compound	symmetry	system	functional	remark	magnetic moment per atom [μ_B/atom]
Fe₅Ir	Cmmm, No. 65	-	PBEsol	-	2.2
Mn₂SeTe	Pmmn, No. 59	+2% biaxial strain in the (001) plane	HSE06	not the ground state	2.5